| crystal | case | method | remark | overall reaction energy per atom removed [eV] |
|---|---|---|---|---|
| α-AlF3(11-20) | reaction Al* + 3 F* + 2 NH3(g) → Al vacancy + AlF3(NH3)2(g) at a top Al atom (originally bonded to 5 F), 1.39 nm² cell | rev-vdW-DF2//r2SCAN+rVV10 | not checked against measurements | 0.97 |
| glassy ZrF4 | reaction Zr* + 4 F* + 4 CH4(g) → Zr vacancy + Zr(CH3)4(g) + 4 HF(g) at a top Zr atom (originally bonded to 6 F), 1.39 nm² cell | r2SCAN+rVV10 | this method missed its lab check on which materials etch; one site of one small amorphous model | 12.98 |
| fluorine-terminated m-ZrO2(-111) with a F surface density of 18.0 nm⁻² | reaction Zr* + 4 F* + 4 iPrOH(g) → Zr vacancy + Zr(OiPr)4(g) + 4 HF(g) at a top Zr atom (originally bonded to 6 F; already out on the surface, 6.4 Å from its lattice site), in a rebuilt form of the surface, 1.33 nm² cell | rev-vdW-DF2//r2SCAN+rVV10 | r2SCAN+rVV10 missed its lab check on which materials etch; the surface has many rebuilt forms, and lower ones may exist; the surface is metastable, as it has a lower form | 3.73 |
| LaCl3(10-10) slab | reaction La* + 3 Cl* + 2 THF(g) → La vacancy + LaCl3(THF)2(g) at a top La atom (originally bonded to 8 Cl), 1.96 nm² cell | rev-vdW-DF2//r2SCAN+rVV10 | not checked against measurements | 2.24 |